tetragonal (P42/nmc) Hf0.5Zr0.5O2 with Ba on 6.25% of the cation sites and W on 6.25% of the cation sites, stress-free, one quasi-random Hf14Zr14Ba2W2O64 cell; r2SCAN+rVV10 (remark: not checked against measurements; the tetragonal cell is distorted, and is tetragonal only on average); mean electronic dielectric constant: 4.95